According to PBE, B2 PtAl has a bulk modulus of 184 GPa. At the MACE-MPA-0+D3(BJ) (machine-learned potential) level, In3GaSe2S2 (R3m) shows a bulk modulus of 32 GPa. At the PET-MAD-S 1.6 (machine-learned potential) level, Al4NP3 (R3m) shows a bulk modulus of 97 GPa. According to MACE-MPA-0+D3(BJ) (machine-learned potential), K3Mo2Cl9 (P63/mmc) has a bulk modulus of 16 GPa. Experimentally, Al (Fm-3m) has a bulk modulus of 72.2 GPa (fcc, 298 K). According to PBE, Al (Fm-3m) has a bulk modulus of 78 GPa. At the PBE+D3(BJ) level, SbTe (Fm-3m) (initial structure: rock salt) shows a bulk modulus of 58 GPa. At the MACE-MPA-0 (machine-learned potential) level, Ge3SSe2 (P-3m1) shows a bulk modulus of 64 GPa. At the PET-OMat-S (machine-learned potential) level, Co4Ag (C2) shows a bulk modulus of 149 GPa. At the PBEsol level, RuWO5 (Amm2) shows a bulk modulus of 219 GPa. According to MACE-MPA-0 (machine-learned potential), L12 Ni3Pt (Pm-3m) has a bulk modulus of 213 GPa. According to PBE, Pt5InPb (P4/mmm) has a bulk modulus of 151 GPa. In the lab, Fe (Im-3m) shows a bulk modulus of 168.3 GPa (bcc). According to MACE-MPA-0 (machine-learned potential), Fe (Im-3m) (Fmmm input geometry) has a bulk modulus of 204 GPa. According to MACE-MPA-0 (machine-learned potential), Lu2SbBi (R-3m) has a bulk modulus of 58 GPa. At the rigid-ion Morse (force field) level, SnGeO4 (I-4m2) shows a bulk modulus of 200 GPa. According to PBEsol, cubic perovskite GeTiO3 has a bulk modulus of 197 GPa. According to r2SCAN, MgZnSi4O10 (Amm2) has a bulk modulus of 196 GPa.